First-principles data

compound	space group	system	method	calculated band gap [eV]	expt.
Al1 Cu1 Pt2	#10	-	HSE06	0.00	-
Rh1 Sn2	#64	+2% uniaxial strain along [100], other dimensions held	HSE06	0.00	unstrained Rh1 Sn2 (C16, I4/mcm): band gap 0 eV (a metal, no gap)